Calculated properties

We ran DFT (LDA) on orthorhombic CdClCsI2 (Pmmm, no. 47) (+1% biaxial (010) strain at constant perpendicular cell length) and found that its mean electron effective mass is 0.24 m_e. We ran PBE+D3 on tetragonal Ge5N8Si (I-4, no. 82) and found that its mean electron effective mass is 0.24 m_e.